Q: What does GGA-PBEsol give for trigonal MgPb$_{3}$Sn$_{2}$Te$_{6}$ (magnesium lead tin telluride) (P3m1, trigonal)?
A: The volume is 31 Å3/atom.

Task: estimate the vdW-DF-C09 result for trigonal IrAg$_{2}$CuAl$_{4}$ intermetallic (P3m1, trigonal).
Answer: volume 16 Å3/atom